Calculated properties

- Co2 Fe1 Ge1 [No. 221]: HSE calculated electronic band gap 0.00 eV
- NpAs2 [P4/nmm], neutral As interstitial, 24-atom cell: LDA electronic DOS in a window of about ±0.4 eV centered on the Fermi energy 1.966 states/eV per atom, spin polarization around the Fermi energy 76.63 %, net spin magnetic moment per cell 24.15 μ_B, largest local spin magnetic moment μ_spin 3.100 μ_B
- As3 Co1 Ir4 La2 [No. 115], neutral Ir vacancy (site 1 of 3), 30 atoms/cell: GGA-PBEsol electronic DOS in a window of about ±0.4 eV centered on the Fermi energy 0.633 states/eV per atom, spin polarization around the Fermi energy -21.75 %, net spin magnetic moment per cell 5.664 μ_B, largest local spin magnetic moment μ_spin 1.649 μ_B
- Al3 Ta5 [No. 65], In-for-Al substitution (next to 4 Al and 8 Ta), 1 out of 12: GAM substitution energy E_sub 1.15 eV
- Pt1 Ru1 Ta2 [No. 139]: r²SCAN atomic volume 15.9 A^3/atom
- ScBiTe3 [R3m]: PET-OMAD-S+D3(BJ) (machine-learned potential) shear modulus (VRH average) 26.61 GPa, Young's modulus (Voigt–Reuss–Hill average) 67.14 GPa, c11 76.63 GPa, c12 24.64 GPa, c13 34.81 GPa, c33 82.55 GPa
- Ag2TeI6 [P-31m]: PET-OMat-S+D3(BJ) (machine-learned potential) atomic volume 35.4 A^3/atom
- V5S8 [C2/m], Co substituting for V (site 1 of 3), 1 in 10: GGA-PBEsol substitution energy E_sub 1.37 eV